DFT results

Calculations on Ca2PdPtIn (C2) with PET-OMAD-S (machine-learned potential) yield a formation energy of -0.8 eV/atom.
With SevenNet-l3i5 (machine-learned potential), we obtain for orthorhombic In16Au2AgNi5 (I222, orthorhombic) a highest zone-centre vibration of the computed cell of 167.4 cm⁻¹ and an energy of mixing from Ag3AuIn8 and Ni3AuIn8 in the Ibam structure of 5.927 meV/atom.